First-principles data

| Formula | Case | Functional | Remark | Transition level above valence band of amorphous La2O3 (+1/0) [eV] |
|---|---|---|---|---|
| an O vacancy near the interface of amorphous La2O3 on amorphous SiO2 | 1.8 Å into the amorphous La2O3 from interface 1, at a site bonded to 4 La | DFT (r2SCAN) | one site in one model; a metastable level in HSE06; the glass itself may hold the carrier; a lower electronic state wasn't relaxed; a nearby site is lower; a lower state of another sort isn't counted; the same calculation in HSE06 missed its lab check | 3.47 |